r2SCAN+U gives CrVO4-type vanadium(III) phosphate (space group Cmcm, orthorhombic) a rigidity modulus of 69 GPa and a modulus of elasticity of 173 GPa.